Simulation summary

TiZrVTe6 [Cm]; r²SCAN; net magnetic moment μ: 0.20 μ_B/atom
Ga₂Rh₃Mn [#164], spins up-down-up-down; WC (remark: doubtful); E − E(FM start): 19.70 meV per Mn atom
Zr2SnC MAX phase [P63/mmc]; PBEsol; theoretical band gap Eg: 0.00 eV
Ru4Pt [Immm]; LAK; density of states within about 0.2 eV of the Fermi energy: 0.800 states/eV per atom